Computed values

Sn₂CdAu (P-6m2) / optB88-vdW / mean density of states in a window of roughly ±0.2 eV centred on EF 0.476 states/eV per atom
GaInPSb (P3m1), same cell size and shape as InGaAsSb / PBEsol / mean density of states in a window of roughly ±0.2 eV centred on EF 0.164 states/eV per atom / average Fermi velocity 3.377 10⁵ m/s
cobalt monoselenide (P6₃/mmc), under 2 GPa pressure / PBEsol / mean density of states in a window of roughly ±0.2 eV centred on EF 0.902 states/eV per atom / average Fermi velocity 3.256 10⁵ m/s
NiFeMn₂ (P4/mmm), (100) plane strained biaxially by -1.5% / PBEsol / mean density of states in a window of roughly ±0.2 eV centred on EF 1.016 states/eV per atom / average Fermi velocity 2.316 10⁵ m/s / spin polarisation near the Fermi level 27.81 % / largest local spin magnetic moment μ_spin 2.747 μB / E_strained − E_unstrained 2.625 meV atom⁻¹ / average in-plane stress (tensile positive) -2.319 GPa
BiAlZn₆ (R-3m) / LDA / mean density of states in a window of roughly ±0.2 eV centred on EF 0.363 states/eV per atom
AlBNAs (Pmm2) / PBEsol / mean density of states in a window of roughly ±0.2 eV centred on EF 0.201 states/eV per atom / average Fermi velocity 8.361 10⁵ m/s / polycrystalline shear modulus in the Voigt-Reuss-Hill approximation 66.39 GPa / Hill Young's modulus EH 172.2 GPa
Pd2Si (P63/mmc) / PBE / mean density of states in a window of roughly ±0.2 eV centred on EF 0.441 states/eV per atom
α-AuO₂F₆, under 4 GPa pressure / rev-vdW-DF2 / mean density of states in a window of roughly ±0.2 eV centred on EF 0.876 states/eV per atom